First-principles data

Crystal  Symmetry  Theory  ρ [g/cc]  E<sub>hull</sub> (compound itself excluded from the hull) [meV/atom]  E<sub>coh</sub> [eV per atom]  DOS at the Fermi level [per eV per atom]
trigonal Hf<sub>4</sub>C<sub>3</sub>Br<sub>2</sub>  P-3m1  r2SCAN+rVV10  10.42  54  7.09  0.28